Formula & Space group & Functional & Result \\
\hline
V$_{4}$Si$_{2}$N & Pbam, orthorhombic & r²SCAN & mean Bader charge (V) 0.93 e; mean Bader charge (Si) -0.99 e; mean Bader charge (N) -1.74 e \\
YMg9Zn3 & C2/m & r²SCAN & mean Bader charge (Y) 1.31 e; mean Bader charge (Mg) 1.07 e; mean Bader charge (Zn) -3.47 e \\
TmFe5P3 & Pnma & r²SCAN & mean Bader charge (Tm) 1.63 e; mean Bader charge (Fe) 0.41 e; mean Bader charge (P) -1.23 e \\
ordered Na$_{0.5}$Li$_{0.5}$CaCl$_{3}$ & R3, rhombohedral & r2SCAN+rVV10 & mean Bader charge (Na) 0.88 e; mean Bader charge (Li) 0.92 e; mean Bader charge (Ca) 1.61 e; mean Bader charge (Cl) -0.83 e \\
C$_{13}$H$_{14}$AgBF$_{4}$N$_{2}$S$_{2}$ & P$\bar{1}$, triclinic & r2SCAN+rVV10 & mean Bader charge (Ag) 0.60 e; mean Bader charge (B) 2.51 e; mean Bader charge (C) 0.12 e; mean Bader charge (N) -1.30 e; mean Bader charge (H) 0.08 e; mean Bader charge (S) 0.12 e \\
Zr$_{2}$Pd$_{2}$Ag & P4/mbm, tetragonal & r²SCAN & mean Bader charge (Zr) 1.67 e; mean Bader charge (Pd) -1.39 e; mean Bader charge (Ag) -0.56 e \\
C$_{20}$H$_{26}$Cl$_{6}$N$_{6}$O$_{4}$Pu & P$\bar{1}$, triclinic & r2SCAN+rVV10 & mean Bader charge (N) -1.37 e; mean Bader charge (H) 0.30 e; mean Bader charge (Pu) 2.54 e; mean Bader charge (C) 0.31 e; mean Bader charge (O) -1.04 e; mean Bader charge (Cl) -0.68 e \\
Ba2Ir2Sn2B & C2/m & r²SCAN & mean Bader charge (Ba) 1.30 e; mean Bader charge (Ir) -1.37 e; mean Bader charge (Sn) -0.07 e; mean Bader charge (B) 0.28 e \\